Ta at the Ti position (TaTi) in Ti3Pt [Pm-3n, no. 223] (substituted fraction x = 1/24) was studied in DFT (PBEsol), where its density of states N(E) averaged over approximately EF ± 0.4 eV equals 1.145 states/eV per atom.
Zn at the Ga position (ZnGa) in Fe2CoGaC [P2/m, no. 10] (substituted fraction x = 1/6) was studied in DFT (PBEsol), where its density of states N(E) averaged over approximately EF ± 0.4 eV equals 0.935 states/eV per atom, its spin polarisation near the Fermi level equals -35.97 %, its total magnetization of the cell equals 13.17 μ_B and its maximum atom-resolved spin moment equals 1.082 μ_B.
Ba3Mg4Zn4 [I-42m, no. 121] was studied in r²SCAN+SOC, where its density of states N(E) averaged over approximately EF ± 0.4 eV equals 0.785 states/eV per atom.
MgWSe4 [P2/c, no. 13] was studied in DFT (PBEsol), where its density of states N(E) averaged over approximately EF ± 0.4 eV equals 0.304 states/eV per atom.